crystal	space group	system	theory	remark	isotropic ²⁷Al HFCC [MHz]	²⁷Al anisotropic hyperfine constant b (A∥ = a + 2b) [MHz]
wurtzite AlN	No. 186	nearest-neighbor Ga_Al–Zn_Al pair, charge 0, spin 1/2, about Cs symmetry, nucleus: Al with 4 N at 1.87 to 1.90 Å, 1.9 Å from the atom with the most spin	HSE	the isotropic part lacks core polarization	-23.1	0.86
α-Al2O3	No. 167	nearest-neighbor Y_Al–H_i pair, charge 0, spin 1/2, about C1 symmetry, nucleus: Al with 6 O at 1.87 to 1.97 Å and 1 H at 1.91 Å, 1.91 Å from the atom with the most spin	PBEsol on HSE06 geometries	this charge is never the stable one; the isotropic part lacks core polarization	-16.6	3.45